Crystal; Space group; System; Theory; Remark; Result; experimental value
AuRb2Cs2IBr2; Cmmm; -; rMS-RPBEl; -; cell volume per atom 56 Å3/atom; -
Pt3ScMg2; P4/mmm; -; MACE-MPA-0 (machine-learned potential); -; cell volume per atom 17 Å3/atom; -
gallium(III) arsenate; Cmmm; -; HSE; -; CBM effective mass 0.26 m_0; -
B3PAsSb; Imm2; -; r²SCAN; -; CBM effective mass 0.33 m_0; -
RuRh2Ta; P4/mmm; -; GGA-PBEsol; -; Debye temperature from elastic constants 464.8 K; -
NiSrGeN; P4/nmm; -; SevenNet-0 (machine-learned potential); -; cell volume per atom 17 Å3/atom; -
BeCuSn2As4; I-42m; -; HSE; -; density of electronic states g(E) within roughly 0.2 eV on either side of the Fermi level 0.439 states/eV per atom; -
GaAlSc6N2; Fm-3m; -; GGA-PBEsol; -; cell volume per atom 17 Å3/atom; -
gallia; R-3; keeping the Al2O3 lattice; GGA-PBEsol; -; calculated energy band gap 3.9 eV; unstrained Ga2O3 (C2/m): band gap = 4.9 eV (bulk)
In3AgSb2Te2; P-4m2; under biaxial strain of +1% in the (001) plane; GAM; without LO-TO splitting; ω_max(Γ) 159 cm⁻¹; -
Zr2N2Te; P63/mmc; under 15 GPa pressure; DFT-LDA; -; density of electronic states g(E) within roughly 0.2 eV on either side of the Fermi level 0.091 states/eV per atom; -
Nb3Ru; Fm-3m; at 15 GPa; GGA-PBEsol; -; cell volume per atom 15 Å3/atom; -
AlMo5; Cmmm; -; r²SCAN; -; cell volume per atom 15 Å3/atom; -
PdSi2; I4/mcm; keeping the CoSi2 lattice; SevenNet-0 (machine-learned potential); without LO-TO splitting; ω_max(Γ) 575 cm⁻¹; -
AuPtRuV; Pmmm; under biaxial strain of -3% in the (100) plane; GGA-PBEsol; -; lowest optical-branch frequency at the BZ center (negative for an imaginary mode) -51.89 cm⁻¹; -
Ca3MgO; Pm-3m; -; r2SCAN+D3(BJ); -; calculated energy band gap 0.0 eV; -
InGaBAlP4; Pm; uniaxially strained by -3.6% along [001], zero transverse strain; r²SCAN; -; "elastic strain energy 15.75 meV per atom; σ (uniaxial, tension positive) -7.404 GPa"; -
Sn2Se3S; Fmm2; -; vdW-DF-C09; -; cell volume per atom 25 Å3/atom; -
Ti4La4SiGeO18; Cm; -; GGA-PBEsol; -; cell volume per atom 12 Å3/atom; -
Mg2AsCl; P4/mmm; -; WC; -; density of electronic states g(E) within roughly 0.2 eV on either side of the Fermi level 0.108 states/eV per atom; -
Ag2InBO4; I-4; -; GGA-PBEsol; -; E_form -1.2 eV/atom; -
GeSiO4; Cmmm; under biaxial strain of -1% in the (001) plane; r²SCAN; -; cell volume per atom 8 Å3/atom; -
CsBiSeTe; R3m; -; r²SCAN; -; cell volume per atom 38 Å3/atom; -
In2ZnAg; Amm2; -; PET-OMat-S (machine-learned potential); -; cell volume per atom 22 Å3/atom; -
NaAlTe2; I-42d; on the lattice of AgAlTe2; GGA-PBEsol; without LO-TO splitting; ω_max(Γ) 355 cm⁻¹; -
InZn6Y2; P-3m1; -; HISS; -; calculated energy band gap 0.0 eV; -
Pb2RbCsCl6; Pmn21; -; GGA-PBEsol; -; "lowest optical-branch frequency at the BZ center (negative for an imaginary mode) 21.14 cm⁻¹; mean electronic dielectric constant ε_∞ 3.543; zero-frequency electronic refractive index (directional average) 1.882"; -
Li7O2Cl3; I4/mmm; -; GGA-PBEsol; -; cell volume per atom 12 Å3/atom; -
zirconium disulphide; Fd-3m; -; WC; -; calculated energy band gap 0.4 eV; ZrS2 (P-3m1): band gap = 1.82 eV
Zn5S4Te; I-4m2; -; SevenNet-0 (machine-learned potential); -; "Hill-averaged shear modulus G_H 23.84 GPa; polycrystalline Young's modulus (Hill) 63.66 GPa; C11 102.7 GPa; C12 38.03 GPa; C13 53.09 GPa; C33 85.57 GPa"; -
MnTiTe4; P-3m1; under 0.5 GPa pressure; HISS; -; largest local spin magnetic moment μ_spin 4.110 μB; -
BiAgNa2; Cmcm; -; rev-vdW-DF2; -; CBM effective mass 0.14 m_0; -